DFT results

When an O atom (bonded to 1 In, 1 Ga and 2 Zn; 2.61 Å from the defect) at an O vacancy holding one H (charge -1; as H on metal; the missing O was bonded to 2 In and 1 Ga; nearest metals In at 1.9 Å, Ga at 1.9 Å, In at 2.1 Å, Zn at 3.9 Å and Zn at 3.9 Å) in low-density amorphous InGaZnO4 (5.53 g/cm³) is calculated with r²SCAN (remark: such values missed their lab check; a learned potential made the glass; metals trap two of the electrons, and in HSE06 such forms are almost never as stable as charge +1), the quadrupole coupling C_Q of ¹⁷O is 2.25 MHz and the field-gradient asymmetry η is 0.47.